Computed values

Within G₀W₀@r²SCAN, Si3As4 (P-43m, #215) is found to have a quasi-particle gap from single-shot GW of 1.10 eV.
Sr4TmO(BO3)3 (Cm) was studied in G₀W₀@r²SCAN (remark: 4f levels left out), where its quasi-particle gap from single-shot GW equals 6.97 eV.
Within G₀W₀@r²SCAN, MgAl2Se4 (R-3m, #166) is found to have a quasi-particle gap from single-shot GW of 2.87 eV.
ZnBeO2 (Pna21) was studied in G₀W₀@r²SCAN, where its quasi-particle gap from single-shot GW equals 5.74 eV.
Within G₀W₀@r²SCAN, Pb3TeO6 (C2/m) is found to have a quasi-particle gap from single-shot GW of 3.23 eV.
Hg2Sb3Cl (C2/c, #15) was studied in G₀W₀@r²SCAN, where its quasi-particle gap from single-shot GW equals 1.11 eV.
LiC5O4NH8 (P1, #1) was studied in G₀W₀@r²SCAN, where its quasi-particle gap from single-shot GW equals 8.85 eV.
Ba2CdTe3 (Pnma, #62) was studied in G₀W₀@r²SCAN, where its quasi-particle gap from single-shot GW equals 2.69 eV.